DFT results

When orthorhombic FrPbBi [Imm2] is calculated with r2SCAN shifted to the HSE06 gap+SOC, the refractive index at long wavelengths is 3.75, the electronic permittivity is 14.0, the refractive index at 589 nm is 3.38, the birefringence at long wavelengths is 0.228, the birefringence at 589 nm is 0.136 and the onset of direct absorption at 1 per μm is 0.95 eV. We ran r2SCAN+U+rVV10 on monoclinic Cs8Ni3O8 [C2/m] and found that its volume is 25.7 Å³/atom.